Calculated properties

- Ti6TeS (space group Pm): MS1 (remark: doubtful: it includes the strain energy of another functional's geometry) relative energy taking the Amm2 atomic ordering with 0% unlike-species pairs as zero 2.642 meV atom⁻¹